Calculated properties

compound	symmetry	theory	shear modulus [GPa]	Young's modulus [GPa]
Na2CeHgF8	P4/nmm	DFT-r2SCAN	23.5	62.6
Mg22SnTe24	P1	r2SCAN+rVV10	13	34
lithium zinc nitride Li7Zn8N8	F-43m, no. 216	DFT-r2SCAN	87	213
scandium hafnium molybdenum nitride Sc2Hf3MoN6	C2/m, no. 12	DFT-r2SCAN	173	424
intermetallic Mn2Pd3Pb	P4/nmm, no. 129	DFT-r2SCAN	28	76
nickel aluminum silicide NiAlSi	P3m1, no. 156	DFT-r2SCAN	59	156
intermetallic Sr2CaNiCu2	Cmcm, no. 63	DFT-r2SCAN	18	46
chromium orthovanadate-III	-	r2SCAN+U	63	159
lanthanum iridium boride La4Ir9B2	P-3m1, no. 164	r2SCAN+rVV10	85	224
Sr2GdOsO6	C2/m	DFT-r2SCAN	56	149
NaFeTiO4	Pmc21	r2SCAN+U	85	215
Ba3H5I	Cmcm	DFT-r2SCAN	18	46
intermetallic Ba3Ag4	R-3, no. 148	r2SCAN+rVV10	7	20
Ba2CuO3	Immm	r2SCAN+rVV10	42	110
gallium oxide Ga3O4	P63mc, no. 186	DFT-r2SCAN	63	164
strontium tin selenide Sr2SnSe5	P21212, no. 18	r2SCAN+rVV10	25	61
intermetallic Ni3Cu2	C2/m, no. 12	DFT-r2SCAN	83	218
CdSb2O6	P312	DFT-r2SCAN	62	163
Cd6Te5S	P3m1, no. 156	r2SCAN+rVV10	14	37
LiBaAgSnS4	I-4, no. 82	DFT-r2SCAN	18	47
strontium ruthenium oxide Sr7Ru2O12	P21212, no. 18	DFT-r2SCAN	46	120
ordered Hf1.5Zr0.5O3	Cmm2, no. 35	DFT (LDA)	143	365
Sr3Nb4Zn10	P-6m2	r2SCAN+rVV10	30	77
SrUO4	Cmmm	DFT-r2SCAN	39	105
rhodium molybdenum oxide Rh2MoO6	P42/mnm, no. 136	r2SCAN+U	101	270
silver gold vanadium oxide AgAu3V4O16	P-1, no. 2	DFT-r2SCAN	18	42
Ni3PtGa3Al	R3	DFT-r2SCAN	70	186
Mn3O2(TeO3)2	C2, no. 5	r2SCAN+U+rVV10	23	61
Sc6Ga2N	Fm-3m	DFT-r2SCAN	48	120
Cu2Ge3O8	C2/m, no. 12	r2SCAN+U+rVV10	80	207
CoIrSi	Pnma	DFT-r2SCAN	96	256
intermetallic TaPd2	Immm, no. 71	DFT (LDA)	92	247